DFT results

r2SCAN with semicore states predicts that a Ga atom (bonded to 4 O at 1.81 to 1.86 Å) (the lower in coupling of 2 such) in amorphous oxide of In and Ga in the atomic ratio 1:5 (sample 3, generated by quenching, no defect introduced) (remark: such values missed their lab check; a learned potential made the glass) has a quadrupole coupling C_Q of ⁷¹Ga of -17.9 MHz.
LAK on r2SCAN geometries gives a Ga atom (bonded to 4 O; 3.61 Å from the defect) at interstitial H (charge -1; as H on metal; nearest metals Ga at 1.7 Å, Zn at 1.7 Å, Zn at 2.7 Å, Ga at 3.3 Å and Ga at 3.3 Å) in am-InGaZnO4 (remark: such values missed their lab check; a learned potential made the glass; usually not the lowest form at this charge; includes a lasting rearrangement of the glass) a quadrupole coupling C_Q of ⁷¹Ga of 24.9 MHz.
r2SCAN gives a Ga atom (with a share of the trapped electrons; neighbours O at 1.84, 1.91 and 2.28 Å; nearest metal Zn at 2.36 Å; 3.2 Å from the defect) at interstitial H (charge -1; as a hydroxyl; nearest metals Ga at 2.4 Å, Zn at 2.5 Å, Zn at 2.6 Å, Zn at 2.6 Å and Ga at 2.7 Å) in amorphous oxide of Ga and Zn in the atomic ratio 2:1 (remark: such values missed their lab check; a learned potential made the glass; metals trap two of the electrons; includes a lasting rearrangement of the glass) a quadrupole coupling C_Q of ⁷¹Ga of 42.8 MHz and a field-gradient asymmetry η of 0.83.
HSE06 on r2SCAN geometries gives a Ga atom (bonded to 4 O; 2.97 Å from the defect) at interstitial H (charge -1; as a hydroxyl; nearest metals Zn at 2.4 Å, Zn at 2.5 Å, Ga at 2.5 Å, In at 2.8 Å and Ga at 3.0 Å) in amorphous In-Ga-Zn-O (In:Ga:Zn = 2:1:3) (remark: such values missed their lab check; a learned potential made the glass; metals trap two of the electrons, and in HSE06 such forms are almost never as stable as charge +1; includes a lasting rearrangement of the glass) a quadrupole coupling C_Q of ⁷¹Ga of 14.5 MHz.
r2SCAN gives a Ga atom (bonded to 4 O; 3.31 Å from the defect) at an O vacancy (charge +2; the missing O was bonded to 2 In, 1 Ga and 1 Zn; nearest metals In at 2.1 Å, Ga at 2.2 Å, In at 2.3 Å, Zn at 2.6 Å and In at 3.2 Å) in amorphous In-Ga-Zn oxide (In:Ga:Zn = 2:3:1) (remark: such values missed their lab check; a learned potential made the glass) a quadrupole coupling C_Q of ⁷¹Ga of -12.5 MHz and a field-gradient asymmetry η of 0.27.
r2SCAN predicts that a Ga atom (bonded to 4 O; to 5 O without the defect; 3.89 Å from the defect) at an O vacancy (charge +2; the missing O was bonded to 2 Ga and 1 Zn; nearest metals Ga at 2.1 Å, Ga at 2.5 Å, Zn at 2.6 Å, Ga at 2.9 Å and Ga at 3.3 Å) in amorphous oxide of Ga and Zn in the atomic ratio 5:1 (remark: such values missed their lab check; a learned potential made the glass; includes a lasting rearrangement of the glass) has a quadrupole coupling C_Q of ⁷¹Ga of -19.6 MHz and a field-gradient asymmetry η of 0.52.
HSE06 on r2SCAN geometries predicts that a Ga atom (bonded to 5 O; to 4 O without the defect; 3.44 Å from the defect) at interstitial H (charge -1; as a hydroxyl; nearest metals Zn at 2.4 Å, Zn at 2.5 Å, Zn at 2.6 Å, Zn at 2.6 Å and Ga at 3.2 Å) in amorphous oxide of Ga and Zn in the atomic ratio 1:2 (remark: such values missed their lab check; a learned potential made the glass; metals trap two of the electrons, and in HSE06 such forms are almost never as stable as charge +1; includes a lasting rearrangement of the glass) has a quadrupole coupling C_Q of ⁷¹Ga of 17.0 MHz.
LAK on r2SCAN geometries predicts that a Ga atom (bonded to 4 O and 1 H; to 5 O without the defect; 2.11 Å from the defect) at an O vacancy holding one H (charge +1; as H on metal; the missing O was bonded to 2 Ga and 1 Zn; nearest metals Ga at 1.7 Å, Ga at 2.2 Å, Zn at 2.7 Å, Ga at 2.9 Å and Ga at 3.5 Å) in amorphous In-Ga-Zn-O (In:Ga:Zn = 1:4:1) (remark: such values missed their lab check; a learned potential made the glass) has a quadrupole coupling C_Q of ⁷¹Ga of -34.7 MHz.
HSE06 on r2SCAN geometries predicts that a Ga atom (bonded to 4 O; 3.77 Å from the defect) at interstitial H (charge +1; as a hydroxyl; nearest metals In at 2.6 Å, In at 2.8 Å, In at 2.8 Å, Ga at 3.3 Å and In at 3.6 Å) in amorphous In-Ga oxide (In:Ga = 2:1) (remark: such values missed their lab check; a learned potential made the glass) has a quadrupole coupling C_Q of ⁷¹Ga of -19.2 MHz.
r2SCAN with semicore states gives a Ga atom (bonded to 4 O at 1.80 to 1.92 Å) (the lower in coupling of 2 such) in amorphous In-Ga-Zn-O (In:Ga:Zn = 1:2:1) (sample 5, generated by quenching, no defect introduced) (remark: such values missed their lab check; a learned potential made the glass) a quadrupole coupling C_Q of ⁷¹Ga of -14.0 MHz.
r2SCAN gives a Ga atom (neighbours O at 1.80, 1.85 and 1.90 Å; H at 1.66 Å; nearest metal Ga at 3.07 Å; 1.66 Å from the defect) at an O vacancy holding one H (charge +1; as H on metal; the missing O was bonded to 1 In and 2 Ga; nearest metals Ga at 1.7 Å, In at 2.2 Å, Ga at 2.4 Å, In at 3.2 Å and Ga at 3.6 Å) in amorphous oxide of In and Ga in the atomic ratio 1:2 (remark: such values missed their lab check; a learned potential made the glass) a quadrupole coupling C_Q of ⁷¹Ga of -18.4 MHz and a field-gradient asymmetry η of 0.73.
LAK on r2SCAN geometries gives a Ga atom (bonded to 4 O; 3.70 Å from the defect) at interstitial H (charge +1; as a hydroxyl; nearest metals Ga at 2.4 Å, Zn at 2.7 Å, Ga at 2.8 Å, Zn at 2.8 Å and Ga at 3.4 Å) in amorphous Ga-Zn oxide (Ga:Zn = 1:1) (remark: such values missed their lab check; a learned potential made the glass; the sign means little, as η is near 1) a quadrupole coupling C_Q of ⁷¹Ga of -12.2 MHz.
LAK on r2SCAN geometries gives a Ga atom (bonded to 4 O at 1.82 to 1.87 Å) (the higher in coupling of 2 such) in amorphous In-Ga-Zn-O (In:Ga:Zn = 3:2:1) (sample 6, generated by quenching, no defect introduced) (remark: such values missed their lab check; a learned potential made the glass) a quadrupole coupling C_Q of ⁷¹Ga of 19.7 MHz.
LAK on r2SCAN geometries predicts that a Ga atom (neighbours O at 1.82, 1.87, 1.88, 1.93 and 2.21 Å; nearest metal Ga at 2.97 Å; 2.5 Å from the defect) at interstitial H (charge +1; as a hydroxyl; nearest metals In at 2.5 Å, Ga at 2.5 Å, In at 2.6 Å, In at 2.7 Å and Zn at 2.8 Å) in amorphous In-Ga-Zn-O (In:Ga:Zn = 3:1:2) (remark: such values missed their lab check; a learned potential made the glass) has a quadrupole coupling C_Q of ⁷¹Ga of 18.8 MHz and a field-gradient asymmetry η of 0.12.
LAK on r2SCAN geometries gives a Ga atom (with a share of the trapped electrons; neighbours O at 1.89, 2.02, 2.10 and 2.10 Å; nearest metal Ga at 2.54 Å; 1.51 Å from the defect) at an O vacancy holding one H (charge -1; as H on metal; the missing O was bonded to 3 Ga; nearest metals Ga at 1.4 Å, Ga at 1.5 Å, Ga at 2.6 Å, Ga at 2.8 Å and Ga at 3.4 Å) in amorphous Ga2O3 (remark: such values missed their lab check; a learned potential made the glass; the structure isn't a minimum in HSE06; metals trap two of the electrons) a quadrupole coupling C_Q of ⁷¹Ga of -22.4 MHz and a field-gradient asymmetry η of 0.40.
LAK on r2SCAN geometries predicts that a Ga atom (bonded to 3 O and 1 H; to 4 O without the defect; 1.54 Å from the defect) at an O vacancy holding one H (charge -1; as H on metal; the missing O was bonded to 1 In, 1 Ga and 1 Zn; nearest metals Ga at 1.5 Å, Zn at 1.9 Å, In at 2.0 Å, Zn at 3.4 Å and Zn at 3.7 Å) in amorphous In-Ga-Zn-O (In:Ga:Zn = 2:1:2) (remark: such values missed their lab check; a learned potential made the glass; it may ionize in a larger cell; metals trap two of the electrons, and in HSE06 such forms are almost never as stable as charge +1) has a quadrupole coupling C_Q of ⁷¹Ga of -12.0 MHz.